Calculated properties

According to r2SCAN+rVV10, RbKZn2P2 (P-3m1) has a VB1–VB2 splitting of 0.00 eV.
According to r2SCAN, tetragonal HfRbCs₂OF₅ (I4mm) has a VB1–VB2 splitting of 0.00 eV.
At the r2SCAN level, monoclinic ZnAgPO₄ (P2₁) shows a VB1–VB2 splitting of 0.00 eV.
At the r2SCAN+rVV10 level, tetragonal TlRb₄Br₅ (I4/m) shows a VB1–VB2 splitting of 0.87 eV.
According to r2SCAN+rVV10, olivine-type ZnLi₂I₄ has a VB1–VB2 splitting of 0.00 eV.
At the r2SCAN+U level, cubic Co₄Cu₃YO₁₂ (Im3̄) shows a VB1–VB2 splitting of 0.00 eV.
At the r2SCAN level, cubic double perovskite BiKRb₂F₆ shows a VB1–VB2 splitting of 2.18 eV.
At the r2SCAN+rVV10 level, tetragonal CdK₂GeTe₄ (I4̄2m) shows a VB1–VB2 splitting of 0.00 eV.
According to r2SCAN+rVV10, tetragonal K₂SBr₂Cl₄ (I4/m) has a VB1–VB2 splitting of 0.55 eV.
According to r2SCAN, orthorhombic NdV₂O₉I (Pbcm) has a VB1–VB2 splitting of 0.00 eV.
According to r2SCAN, triclinic MoNb₂O₈ (P1) has a VB1–VB2 splitting of 0.01 eV.
According to r2SCAN, cubic MgLi₆H₈ (Fm3̄m) has a VB1–VB2 splitting of 0.00 eV.
According to r2SCAN+rVV10, monoclinic C₁₂H₁₉N₃O₃ (P2₁) has a VB1–VB2 splitting of 0.00 eV.
According to r2SCAN, monoclinic SrAu₂S₄O₁₆ (C2/m) has a VB1–VB2 splitting of 0.09 eV.
At the r2SCAN level, Ca2(BO3)(OH)·H2O (P1) shows a VB1–VB2 splitting of 0.64 eV.
According to r2SCAN, Ag2Pd(SO4)2 (P-1) has a VB1–VB2 splitting of 0.04 eV.
At the r2SCAN level, CuZn2InSe4 (I-42m) shows a VB1–VB2 splitting of 0.00 eV.
At the r2SCAN level, LuGeO3Cl (C2/m) shows a VB1–VB2 splitting of 0.06 eV.
According to r2SCAN+rVV10, triclinic C₁₃H₁₁NSSe (P1̄) has a VB1–VB2 splitting of 0.05 eV.
At the r2SCAN level, tetragonal Mo₂YLiO₈ (I4̄) shows a VB1–VB2 splitting of 0.00 eV.
At the r2SCAN+rVV10 level, rhombohedral SnSe₂ (R3̄m) shows a VB1–VB2 splitting of 0.23 eV.
According to r2SCAN+rVV10, rhombohedral MgCaTl₂Br₆ (R3̄) has a VB1–VB2 splitting of 0.00 eV.
According to r2SCAN, tetragonal AlSr₃HO₄ (I4/mcm) has a VB1–VB2 splitting of 0.00 eV.
At the r2SCAN+rVV10 level, trigonal GeSi₂H (P3̄m1) shows a VB1–VB2 splitting of 0.00 eV.